First-principles data

intermetallic NiTi (space group Pnma) by r2SCAN -> lattice parameter along the a axis 5.164 angstrom, unit cell dimension b 4.063 angstrom, cell parameter along the c axis 5.094 angstrom, calculated density 6.622 g cm⁻³, average nearest-neighbor distance ⟨d<sub>NN</sub>⟩ 2.485 angstrom, minimum distance between any two atoms 2.485 angstrom; vs measured: NiTi (phase not stated): density = 6.5 g/cm³
intermetallic Sr<sub>3</sub>CaAg<sub>8</sub>Al<sub>8</sub> (space group I4mm) by PET-MAD-S 1.6 (machine-learned potential) -> mean atomic volume 21.7 A^3/atom
intermetallic Pd<sub>8</sub>InGa<sub>2</sub> (space group Immm) by PBEsol (remark: without LO-TO splitting) -> top zone-centre optical mode 229 cm⁻¹
intermetallic Ba<sub>3</sub>Au (space group Cmcm), neutral H<sub>i</sub> defect, 24-atom cell by r2SCAN -> DOS within ~0.4 eV of E<sub>F</sub> 1.085 states/eV per atom
Ge<sub>5</sub>Si<sub>2</sub>C (space group Cmm2) by r2SCAN -> lattice parameter along the a axis 7.492 angstrom, unit cell dimension b 7.566 angstrom, cell parameter along the c axis 5.324 angstrom, calculated density 4.747 g cm⁻³, average nearest-neighbor distance ⟨d<sub>NN</sub>⟩ 2.177 angstrom, mean nearest-neighbor distance d<sub>NN</sub>(Si) 2.006 angstrom
yttrium nickel gallium silicide (Y<sub>2</sub>Ni<sub>4</sub>Ga<sub>3</sub>Si) (space group P-4m2), neutral V<sub>Ni</sub> defect (site 2 of 3), 30-atom cell by r2SCAN+rVV10 -> DOS within ~0.4 eV of E<sub>F</sub> 0.559 states/eV per atom
barium palladium zinc antimonide (BaPdZnSb<sub>2</sub>) (space group Cmme), Pb<sub>Sb</sub> defect (4-fold site), 1 in 12 by r2SCAN+rVV10 (remark: doubtful: it includes the strain energy of another functional's geometry) -> substitutional energy 0.42 eV
niobium gold carbide (Nb<sub>2</sub>AuC) (space group R-3m), Cu<sub>Au</sub> defect, 1 in 7 by r2SCAN+D3(BJ)-ATM -> DOS within ~0.4 eV of E<sub>F</sub> 0.498 states/eV per atom
(101) intermetallic NiCu<sub>4</sub>Al<sub>5</sub> surface (space group P4/mmm), 11.6 Å film by TASK -> work function 4.24 eV
intermetallic Ag<sub>3</sub>Ga<sub>2</sub>, film, in (0001) orientation,, about 11 Å thick, with Sn for the outermost Ga by TM (remark: doubtful: the cells may differ in a second way, such as a distortion that only some of them made, so their differences needn't come from the stated change) -> work function 4.26 eV
vanadium boride (VB) (space group I4<sub>1</sub>/amd), (110) face, 5.3 Å film by MACE-MPA-0 (machine-learned potential) -> γ<sub>surf</sub> 3.39 J m⁻²
cesium indium sulfide (CsIn<sub>5</sub>S<sub>8</sub>) (space group C2/m), neutral V<sub>S</sub> defect (site 2 of 4), 28-atom cell by DD-RSH-CAM -> calculated widest DOS gap near the Fermi level E<sub>F</sub> 1.920 eV, calculated energy gap between occupied and unoccupied states 1.920 eV